Computed values

crystal  case  method  remark  shortest bond from adsorbate Hf to surface Ti [Å]  shortest bond from adsorbate C to surface Ti [Å]  shortest bond from adsorbate N to surface Ti [Å]  shortest bond from adsorbate H to surface Ti [Å]  largest change in Hf-N bond length on adsorption [Å]  largest change in C-H bond length on adsorption [Å]
Hf(NEtMe)4 adsorbed on bare Ti(0001)  not dissociated, surface concentration 0.64E14 cm-2  r2SCAN+rVV10  the slab's magnetism is unchecked; the slab's magnetism is probably much exaggerated; at best metastable, as a reacted form is lower in r2SCAN+rVV10  2.87  2.49  2.14  2.06  0.226  0.099